DFT results

- Cr5SiB2 (I4/mcm): r2SCAN meta-GGA nearest-neighbour spacing d(B–B) 1.89 Å, dNN(Cr–B) 2.18 Å, dNN(Cr–Si) 2.42 Å
- Sn5Se4 (P21/c): HSE06 hybrid DFT calculated minimum direct energy gap 0.77 eV, bandgap calculated with spin–orbit coupling (SOC) 0.35 eV, calculated direct gap Eg,dir with spin-orbit coupling included 0.76 eV
- Li2AgNbS4 (Pmn21): r2SCAN shifted to the HSE06 gap a-axis refractive index at 589 nm 2.77, refractive index n along [010] at λ = 589 nm 2.49, c-axis refractive index at 589 nm 2.71
- CsAsF4 (P21): r2SCAN meta-GGA modulus of the arsenic nuclear quadrupole coupling e²Qq/h 177 MHz, max. NQR freq. (As) 89.0 MHz
- PbAlO(AsO4) (C2/c): r2SCAN shifted to the HSE06 gap photon energy at which the direct absorption coefficient reaches 1 μm⁻¹ 4.94 eV, calculated onset–gap separation (E_onset − E_gap) 0.39 eV, photon energy at which the direct absorption coefficient reaches 10 μm⁻¹ 5.13 eV, α at 589 nm (direct transitions only) 0.00 per μm, ideal PCE at 0.5 μm absorber thickness (direct transitions only) 0.0 %
- V5O12 (C2): r2SCAN+U mean atoms-in-molecules (AIM) charge on V 2.31 e, mean atoms-in-molecules (AIM) charge on O -0.96 e
- La2Ir2Zn3 (C2/m): r2SCAN meta-GGA average volume per atom 20 Å³/atom
- SrNi4GeP2 (P4/mmm): r2SCAN meta-GGA interband imaginary permittivity ε″ at 3 eV 5.9, interband imaginary permittivity ε″ at 5 eV 7.2